A15 trivanadium silicide by r²SCAN+rVV10 → DOS within ~0.4 eV of E_F 1.174 states/eV per atom